{"compound": "bare GaAs(110)", "system": "etch step *Ga + *AsH2 + HF(g) → *Ga-F + AsH3(g) (HF turning AsH2 into AsH3; once the site has reacted with 2 HF), 1.35 nm² cell", "method": "r²SCAN+rVV10", "remark": "not checked against measurements", "energy barrier from the adsorbed reactants to the transition state [eV]": 0.08, "barrier height relative to the separated reactants [eV]": -0.41, "reverse barrier from the adsorbed products [eV]": 0.43}